## MnPt3Ni4 in P4/mmm, +1% biaxial strain parallel to (001)
HSE06 results
remark: not the ground state
net magnetization: 1.10 μ_B/atom

## Zr5TaSi4 in P4/m, +2.4% biaxial strain parallel to (001)
PBEsol results
atomic volume: 18.1 Å^3/atom

## IrRu7 in Fm-3m
TM results
DOS within ~0.2 eV of EF: 1.001 states/eV per atom

## NaClF in I4/mmm
PBEsol results
atomic volume: 17.0 Å^3/atom

## La2CuN3 in Immm
PBEsol results
DOS within ~0.2 eV of EF: 0.661 states/eV per atom
highest spin moment of any atom: 0.097 Bohr magnetons

## BaCa3Se4 in P4/mmm
PET-OMAD-S (machine-learned potential) results
atomic volume: 28.3 Å^3/atom

## fluorine in Cmce
TASK results
calculated lowest direct band-gap energy E_dir: 4.030 eV

## InGa3P2Sb2 in Cmm2, ε = +3% along [100], all other strain components zero
PBEsol results
calculated band gap Eg: 0.00 eV